| Formula | Space group | Case | Theory | Remark | Result |
|---|---|---|---|---|---|
| Pd2Si | P-62m | Ag_Pd, the lowest of the inequivalent sites | optB86b-vdW on r2SCAN geometries | not checked against measurements | heat of solution of silver (references: bulk Ag and bulk Pd) 0.96 eV |
| C | Fd-3m | sodium interstitial at the Lomer edge dislocation, Burgers vector 1/2⟨110⟩, line along ⟨110⟩, glide plane (001), core structure: 5/7 ring, one defect per 10.1 Å of line | r2SCAN | this method missed its lab check in Si; the crystal between the cell's cores is strongly sheared | E_b to the dislocation (E_b > 0 attractive), E_F − E_VBM = 0.05 eV 9.44 eV; E_b to the dislocation (E_b > 0 attractive), E_F − E_VBM = 3.5 eV 12.16 eV |